According to optB88-vdW, the (110) surface of LiGaS2 in I-42d (10.0 Å film) (remark: doubtful: it includes the strain energy of another functional's geometry) has a surface energy of 0.68 J/m2.
At the PBEsol level, a (110)-oriented surface of AsLiRh₂ in Fm-3m (slab thickness = 10.3 Å) shows a calculated band gap of 0.00 eV.